Computed values

formula; case; theory; remark; result
gas-phase dissociative electron attachment e⁻ + ZrMe → Zr + CH3⁻; -; ωB97M-V//ωB97X-D3(BJ); "not checked against measurements; a ground state's spin is unsure; an atom's spin-orbit lowering may be too small"; thermochemical threshold at 0 K 2.55 eV
180° wall between polar domains on the (21-30) plane of wurtzite AlN; kinked IDB*, kink spacing 2½ cells, migrating by kink motion, -1% biaxial strain perpendicular to the polar axis; r²SCAN+rVV10; not checked against measurements; "domain wall energy per unit area 307.1 mJ/m²; domain-wall sideways-motion barrier per unit area (entire wall advancing one step) 222.9 mJ/m²; Ec for barrierless motion of the whole domain wall (0 K) 28 MV/cm; polarisation change across the domain wall 279.4 μC/cm²"
a Ga vacancy near the interface of Al2O3 on GaN(0001); 1.6 Å into the GaN from interface 2, the N face, (000-1), of GaN against Al2O3, at a site bonded to 4 N; HSE06; "one site in one model; the defect moves or rebonds away from this site; not converged with the cell's size; this method missed its lab check"; "Et − Ev (+4/+3), GaN 0.44 eV; (+4/+3) charge transition level below the CBM of GaN 2.77 eV; thermodynamic transition level ε(+4/+3) relative to the valence band maximum of amorphous Al2O3 1.89 eV; EC − Et (+4/+3, a-Al2O3) 3.54 eV"
amorphous multicomponent oxide with In, Ga and Zn cations in a mole ratio of 5:1:3; "O atom (neighbours Zn at 2.05 Å (which has 5 O), Zn at 2.21 Å (4 O), In at 2.23 Å (6 O), In at 2.37 Å (6 O); 2.5 Å from the defect) at interstitial H (charge 0; as H on metal; nearest metals Zn at 1.7 Å, In at 2.2 Å, Zn at 2.6 Å, Ga at 3.0 Å and Ga at 3.2 Å)"; HSE06 on r²SCAN geometries; "a learned potential made the glass; the structure isn't a minimum in HSE06; this form is never the stable one in HSE06"; "s contribution to the local spin moment in the PAW sphere 0.005 electrons; p component of the local spin magnetization in the PAW sphere 0.135 electrons"